Task: estimate the r2SCAN+rVV10 result for zirconium(IV) carbonate (Zr(CO₃)₂) in Pbcn.
Answer: energy of formation -2.15 eV/atom